Q: What does r2SCAN+rVV10 give for ZnY2As2Se (space group R3m)?
A: The mass density is 5.47 g/cm³, the energy above the convex hull of competing phases is 11 meV/atom, the cohesive energy of the solid is 4.68 eV/atom and the density of states at the Fermi level is 0.03 per eV per atom.

Q: What does r2SCAN+rVV10 give for germanium disulfide (space group Ibam) (ISPIN = 1)?
A: The mass density is 2.94 g/cm³ and the cohesive energy of the solid is 3.77 eV/atom.
As measured, GeS2 (orthorhombic, Fdd2) has a density of 2.942 g/cm³ (287 K). As measured, GeS2 (phase not stated) has a cohesive energy of 3.63 eV per atom (heats of formation).

Q: What does DFT (r2SCAN) give for Pt3Co2Fe11 (space group Pm-3m)?
A: The mass density is 10.82 g/cm³, the energy above the convex hull of competing phases is 29 meV/atom, the cohesive energy of the solid is 5.05 eV/atom and the density of states at the Fermi level is 0.60 per eV per atom.

Task: estimate the DFT (r2SCAN) result for PtAs2O6 (space group P-31m).
Answer: mass density 7.57 g/cm³, energy above the convex hull of competing phases 114 meV/atom and cohesive energy of the solid 4.10 eV/atom

Task: estimate the DFT (r2SCAN) result for WHfO4 (space group P-1) (ISPIN = 1).
Answer: mass density 10.20 g/cm³ and cohesive energy of the solid 7.12 eV/atom

Task: estimate the r2SCAN+rVV10 result for VSbP (space group Pmn21).
Answer: mass density 5.69 g/cm³, energy above the convex hull of competing phases 367 meV/atom, cohesive energy of the solid 4.01 eV/atom and density of states at the Fermi level 0.44 per eV per atom

Q: What does DFT (r2SCAN) give for FeCoBa4N4 (space group Pnma)?
A: The mass density is 5.42 g/cm³, the energy above the convex hull of competing phases is 46 meV/atom and the cohesive energy of the solid is 4.31 eV/atom.

Q: What does r2SCAN+rVV10 give for HfPdBi2O6 (space group Pc)?
A: The mass density is 9.41 g/cm³, the energy above the convex hull of competing phases is 53 meV/atom and the cohesive energy of the solid is 5.24 eV/atom.

Task: estimate the DFT (r2SCAN) result for MgLa2Si2 (space group P4/mbm) (ISPIN = 1).
Answer: mass density 4.67 g/cm³, cohesive energy of the solid 4.51 eV/atom and density of states at the Fermi level 0.367 per eV per atom

Q: What does r2SCAN+U give for GaV3O8 (space group Cm)?
A: The mass density is 4.26 g/cm³ and the energy above the convex hull of competing phases is 29 meV/atom.

Q: What does r2SCAN+U give for Cr2Si5O12 (space group P-1)?
A: The mass density is 2.86 g/cm³.

Q: What does DFT (r2SCAN) give for Mn4GaAlC2 (space group P-6m2)?
A: The mass density is 6.26 g/cm³, the energy above the convex hull of competing phases is 0 meV/atom, the cohesive energy of the solid is 4.51 eV/atom and the density of states at the Fermi level is 0.36 per eV per atom.

Task: estimate the DFT (r2SCAN) result for orthorhombic niobium oxyphosphate.
Answer: mass density 3.31 g/cm³, energy above the convex hull of competing phases -37 meV/atom and cohesive energy of the solid 6.10 eV/atom

Q: What does r2SCAN+U give for CrZnF4 (space group P-1)?
A: The mass density is 4.36 g/cm³ and the energy above the convex hull of competing phases is 36 meV/atom.

Q: What does r2SCAN+rVV10 give for orthorhombic antimony triselenide?
A: The mass density is 5.74 g/cm³, the energy above the convex hull of competing phases is -51 meV/atom and the cohesive energy of the solid is 3.03 eV/atom.
As measured, it has a density of 5.81 g/cm³ (orthorhombic, 298 K) and a cohesive energy of 2.82 eV per atom (heats of formation).

Q: What does r2SCAN+rVV10 give for GeRu2O7 (space group Pnna)?
A: The mass density is 6.37 g/cm³, the energy above the convex hull of competing phases is 47 meV/atom and the cohesive energy of the solid is 5.02 eV/atom.

Q: What does DFT (r2SCAN) give for scandium monogermanide (space group I41/amd) (ISPIN = 1)?
A: The mass density is 5.19 g/cm³, the cohesive energy of the solid is 4.72 eV/atom and the density of states at the Fermi level is 0.254 per eV per atom.

Task: estimate the r2SCAN+rVV10 result for InRb7Ge8Te12 (space group R3).
Answer: mass density 4.67 g/cm³, energy above the convex hull of competing phases 135 meV/atom and cohesive energy of the solid 3.02 eV/atom

Task: estimate the DFT (r2SCAN) result for Al3Fe2 (space group I4/mmm).
Answer: mass density 5.15 g/cm³, cohesive energy of the solid 4.22 eV/atom and density of states at the Fermi level 0.543 per eV per atom

Q: What does DFT (r2SCAN) give for RuAg4O5 (space group P-1)?
A: The mass density is 6.97 g/cm³, the energy above the convex hull of competing phases is 19 meV/atom and the cohesive energy of the solid is 3.66 eV/atom.

Task: estimate the r2SCAN+rVV10 result for Ru2WO7 (space group P21).
Answer: mass density 7.52 g/cm³, energy above the convex hull of competing phases 32 meV/atom, cohesive energy of the solid 5.82 eV/atom and density of states at the Fermi level 0.24 per eV per atom

Q: What does DFT (r2SCAN) give for VCa5P4 (space group C2/m)?
A: The mass density is 2.51 g/cm³, the energy above the convex hull of competing phases is 59 meV/atom, the cohesive energy of the solid is 4.07 eV/atom and the density of states at the Fermi level is 0.15 per eV per atom.

Task: estimate the r2SCAN+rVV10 result for Ti2O7S (space group Cccm).
Answer: mass density 3.08 g/cm³, energy above the convex hull of competing phases 54 meV/atom and cohesive energy of the solid 5.83 eV/atom

Task: estimate the r2SCAN+U result for Al2Ni2O5 (space group P-3).
Answer: mass density 5.20 g/cm³ and energy above the convex hull of competing phases 80 meV/atom

Q: What does DFT (r2SCAN) give for K8SrCaW4ReO24As (space group P1)?
A: The mass density is 4.01 g/cm³, the energy above the convex hull of competing phases is 34 meV/atom and the cohesive energy of the solid is 5.38 eV/atom.

Q: What does DFT (r2SCAN) give for AlTi4C3 (space group P63/mmc)?
A: The mass density is 4.38 g/cm³, the energy above the convex hull of competing phases is -2 meV/atom, the cohesive energy of the solid is 6.56 eV/atom and the density of states at the Fermi level is 0.23 per eV per atom.

Task: estimate the r2SCAN+U result for IrMnO4 (space group I41md).
Answer: mass density 8.49 g/cm³ and density of states at the Fermi level 0.305 per eV per atom

Task: estimate the DFT (r2SCAN) result for Mn2CaGe2H (space group P4/mmm).
Answer: mass density 5.23 g/cm³, energy above the convex hull of competing phases 1 meV/atom, cohesive energy of the solid 3.55 eV/atom and density of states at the Fermi level 0.19 per eV per atom

Q: What does DFT (r2SCAN) give for potassium metavanadate (space group Pbcm)?
A: The mass density is 2.93 g/cm³, the energy above the convex hull of competing phases is -19 meV/atom and the cohesive energy of the solid is 5.35 eV/atom.
As measured, KVO3 (Pbcm) has a density of 2.9 g/cm³ (orthorhombic, directly measured).

Q: What does DFT (r2SCAN) give for Ru2Zn2O5 (space group C2/m)?
A: The mass density is 7.09 g/cm³, the energy above the convex hull of competing phases is 278 meV/atom and the cohesive energy of the solid is 4.35 eV/atom.

Q: What does DFT (r2SCAN) give for thorium monocarbide (space group C2/m) (ISPIN = 1)?
A: The mass density is 10.11 g/cm³, the cohesive energy of the solid is 7.19 eV/atom and the density of states at the Fermi level is 0.742 per eV per atom.
Experimentally, ThC (Fm-3m) has a density of 10.64 g/cm³ (X-ray density) and a cohesive energy of 1435 kJ/mol (heats of formation).

Task: estimate the DFT (r2SCAN) result for AlFeBaLi2As3 (space group Pmmn).
Answer: mass density 4.64 g/cm³, energy above the convex hull of competing phases 8 meV/atom, cohesive energy of the solid 3.60 eV/atom and density of states at the Fermi level 0.01 per eV per atom